Formula  Symmetry  Case  Functional  Remark  Mean outward shift of the defect site's first shell of neighbours [Å]  Largest shift of a host atom [Å]
Fe2ZnHgSb4  P-3m1, No. 164  neutral Zn on the Hg site, 48-atom cell  DFT (PBEsol)  -  -0.085  0.101
Li6Cl5Br  P2/m, No. 10  neutral vacant Cl site (site 2 of 3), 24-atom cell  DFT (PBEsol)  -  -0.021  0.030
CaCuF4  I4/mcm, No. 140  neutral Ca on the Cu site, 24-atom cell  DFT (PBE)  -  0.206  0.208
Fe6PtAu  P4/mmm, No. 123  neutral vacant Fe site (next to 8 Fe and 4 Pt), 32-atom cell  DFT (PBEsol)  -  -0.032  0.034
MoAl12  Im-3  neutral Mo-on-Al antisite, 26-atom cell  DFT (PBEsol)  -  -0.036  0.116
bismuth selenide iodide  Pnma, No. 62  neutral vacant I site, 24-atom cell  r2SCAN+D3(BJ)  -  -0.116  0.186
Al8C3Si3  P-1, No. 2  neutral vacant Si site (8-fold site), 28-atom cell  DFT (PBEsol)  -  -0.226  0.503
Ga6AlAs6Sb  P1, No. 1  neutral Sb on the Ga site (site 3 of 6), 28-atom cell  DFT (PBEsol)  -  0.247  0.474
Ti4Co7Ge6  Im-3m, No. 229  neutral Ge on the Co site (6-fold site), 34-atom cell  DFT (PBEsol)  -  0.103  0.103
ZrNi4Zn  F-43m  neutral Zn-on-Ni antisite, 24-atom cell  DFT (PBEsol)  -  0.005  0.067
SnGeO4  Pmn2_1, No. 31  neutral vacant Ge site, 24-atom cell  DFT (PBEsol)  -  0.129  0.310
MgZn3O4  R3m, No. 160  neutral vacant O site (site 1 of 4), 32-atom cell  DFT (PBE)  -  -0.161  0.245
Li8TiO6  P6_3cm, No. 185  neutral vacant O site (next to 4 Li and 1 Ti), 30-atom cell  DFT (PBEsol)  -  0.080  0.145
W3MoS5Se3  Cm, No. 8  neutral vacant S site (site 5 of 5), 24-atom cell  PBE+D3(BJ)  -  -0.035  0.055
ZrMoS4  P-6m2, No. 187  neutral S on the Mo site, 54-atom cell  r2SCAN+D3(BJ)  -  0.137  0.244
SnGeSi4N8  Pm  neutral Ge-on-Si antisite (site 3 of 4), 28-atom cell  DFT (PBEsol)  -  0.081  0.106
stannite copper cadmium tin selenide  I-42m, No. 121  neutral Cd on the Sn site, 32-atom cell  DFT (PBEsol)  -  0.014  0.091
chalcopyrite-type zinc silicon diphosphide  -  neutral Si on the Zn site, 32-atom cell  DFT (LDA)  -  -0.044  0.057
TaNbP2  Imm2  neutral P vacancy (next to 4 Nb and 2 Ta), 36-atom cell  DFT (PBE)  -  0.011  0.053
trechmannite (AgAsS2)  -  neutral S on the As site, 24-atom cell  DFT (PBEsol)  -  0.095  0.433
PtPd3SiGe3  Pm, No. 6  neutral vacant Si site, 32-atom cell  DFT (PBE)  -  0.090  0.157
InGa3O6  R3  neutral Ga vacancy (site 2 of 3), 40-atom cell  DFT (PBEsol)  -  0.168  0.204
WMo3Te8  P-6m2  neutral Mo-on-Te antisite (site 4 of 4), 36-atom cell  rVV10  -  -0.150  0.150
W2MoSi6  C222, No. 21  neutral vacant Si site (next to 3 Mo, 5 Si and 2 W), 36-atom cell  DFT (PBEsol)  -  -0.059  0.181
InGaAl2O6  Cm  neutral O vacancy (site 3 of 6), 30-atom cell  DFT (PBE)  -  0.071  0.845
Ge3SiO8  P2/m, No. 10  neutral Si on the Ge site (site 2 of 2), 48-atom cell  DFT (r2SCAN)  -  -0.073  0.083
germanium  P-3m1, No. 164  neutral vacancy, under +1.5% of biaxial strain in the (0001) plane, 36-atom cell  DFT (PBEsol)  -  -0.254  0.453
IrCo2  P-3m1, No. 164  neutral Co on the Ir site, 27-atom cell  DFT (PBEsol)  not the ground state  -0.029  0.036
CuFeHf2O6  R3, No. 146  neutral Hf on the Cu site, 40-atom cell  DFT (PBE)  -  -0.161  0.265
RhIr3O8  P2/m, No. 10  neutral vacant Ir site (site 1 of 2), 24-atom cell  DFT (PBE)  -  0.127  0.170
Cd3HgSe2Te2  P3m1, No. 156  neutral vacant Cd site (site 3 of 3), 32-atom cell  DFT (PBEsol)  -  -0.184  0.369
InAl2As2P  P3m1, No. 156  neutral P on the As site (next to 3 Al and 1 In), 54-atom cell  DFT (r2SCAN)  -  -0.059  0.059